DFT results

| Compound | Space group | Case | Method | Remark | Result |
|---|---|---|---|---|---|
| RuB | Immm | - | r2SCAN+SOC | - | volume 10.3 Å³/atom |
| CuIrMg2O6 | R3 | Cd at the Cu position (Cd_Cu), 1/4 substitution | vdW-DF3-opt2 | - | electronic density of states near the Fermi level (within about 0.4 eV) 0.582 states/eV per atom |
| AlY3N | Cmcm | neutral Y vacancy defect (Vac_Y) (14-fold site), 30-atom host supercell, chemical potentials taken from the elemental phases | r2SCAN+SOC | - | ΔE_f 2.84 eV |
| NbHfS2Te2 | P2/m | atomically thin sheet, thickness of 2 layers | rVV10 | - | cleavage energy E_cl 0.48 J/m² |
| (111)-oriented In2Y6C surface | Fm-3m | 16.8 Å thick film | HSE06 | doubtful: it includes the strain energy of another functional's geometry | surface energy γ 1.00 J/m² |
| Hg2SiS4 | I-4 | Al substituting for Hg (site 2 of 2), 1 in 10 | PBEsol | - | substitutional energy -0.93 eV |
| Rb3MgH5 | I4/mcm | Bi substituting for Mg, 1 in 4 | WC | - | net spin magnetization integrated over the cell 1 μ_B; maximum local spin moment 0.180 μ_B |
| Ti5Se4 | I4/m | Y at the Ti position (Y_Ti) (12-fold site), 1/15 substitution | r2SCAN | - | substitutional energy 1.46 eV |
| Al3PtIr14 | Pm | closely spaced dopants | r2SCAN+SOC | - | electronic density of states near the Fermi level (within about 0.4 eV) 0.805 states/eV per atom |
| Sc4CSn2 | I4/mmm | N at the C position (N_C), 1/5 substitution | vdW-DF2 | - | computed energy separation between the highest filled and lowest empty states 0.000 eV |
| V4MgO10 | Amm2 | - | r2SCAN | - | a 11.18 Å; cell length b 3.601 Å; lattice parameter c 10.02 Å |
| Mo2S2SeTe | R3m | - | rVV10 | - | incompressibility 53 GPa |
| (110)-oriented FeFr3F6 surface | Fm-3m | 13.5 Å thick film | PBEsol | - | net magnetic moment μ 0.50 μB per atom |
| AlGd | - | thin (110)-oriented layer, roughly 8 angstroms thick | PBEsol+SOC | - | net magnetic moment μ 3.71 μB per atom |
| Zr2ZnN | R-3m | Sn substituting for Zr, 1 in 14 | r2SCAN | - | substitutional energy 1.79 eV |
| Ca4Ag4Bi3Sb | Pm | - | SevenNet-l3i5 (machine-learned potential) | - | E_f -0.58 eV/atom |
| Ti2Nb | I4/mmm | (001) surface, 13.1 Å film | PBEsol | - | E_vac − E_F 3.42 eV |
| SrMg9Y2 | C2/m | Cd substituting for Mg (site 2 of 3), 1 in 27 | HSE06 | doubtful: it includes the strain energy of another functional's geometry | substitutional energy -0.44 eV |
| (100)-oriented ZnNi2Mn surface | I4/mmm | 5.6 Å thick film | WC | doubtful: it includes the strain energy of another functional's geometry | surface energy γ 2.46 J/m² |
| (100)-oriented In2PtSc surface | I4/mmm | 6.7 Å thick film | PBEsol | doubtful | electronic density of states near the Fermi level (within about 0.2 eV) 0.750 states/eV per atom |
| ZnCN2 | R-3m | neutral C-on-N antisite defect (C_N), 32-atom host supercell, chemical potentials taken from the elemental phases | SevenNet-0 (machine-learned potential) | - | ΔE_f 2.43 eV |
| Ti2SiSb3 | P-4m2 | Cd at the Sb position (Cd_Sb) (9-fold site), 1/12 substitution | r2SCAN | - | a 3.804 Å; lattice parameter c 8.261 Å; mean distance between the dopant and its 9 nearest neighbours 3.104 Å; change in average atomic volume 0.423 % |
| (10-11)-oriented Pt6CaB2 surface | P6/mmm | 10.8 Å thick film | r2SCAN | - | surface energy γ 1.76 J/m² |
| (100)-oriented In2NbHf5 surface | I4/mmm | 6.5 Å thick film | HSE06 | doubtful: it includes the strain energy of another functional's geometry | surface energy γ 1.75 J/m² |
| (001)-oriented NaP surface | P212121 | 15.1 Å thick film | HSE06 | - | computed lowest direct band-gap energy E_dir 1.644 eV |
| ZrHfPb2O6 | R-3 | - | ωB97X | doubtful: it includes the strain energy of another functional's geometry | enthalpy of mixing ΔH_mix from the R-3c end members PbZrO3 and PbHfO3 0.177 meV atom⁻¹ |
| (11-20)-oriented CdMgSTe surface | R3m | 8.6 Å thick film | AM05 | doubtful: it includes the strain energy of another functional's geometry | surface energy γ 0.29 J/m² |
| Mg3Ir2PdIn3 | - | (10-10) film, about 13 Å thick (on the ordered crystal's own axes), with Al for the outermost In | PBEsol | - | electronic density of states near the Fermi level (within about 0.2 eV) 0.419 states/eV per atom |
| Cu2SnS3 | Cc | I substituting for S (site 3 of 3), 1 in 18 | r2SCAN | - | substitutional energy 1.03 eV |
| (101)-oriented GaPt3 surface | I4/mcm | 4.5 Å thick film | r2SCAN+SOC | doubtful: it includes the strain energy of another functional's geometry | surface energy γ 1.63 J/m² |
| TaNb3Ni12 | Immm | - | r2SCAN | - | electronic density of states near the Fermi level (within about 0.4 eV) 0.466 states/eV per atom; enthalpy of mixing ΔH_mix from the I4/mmm end members TaNi3 and NbNi3 0.091 meV atom⁻¹ |
| Ba2LuBiO6 | C2/m | Si substituting for Bi, 1 in 4 | r2SCAN+D3(BJ) | doubtful: it includes the strain energy of another functional's geometry | substitutional energy -2.92 eV |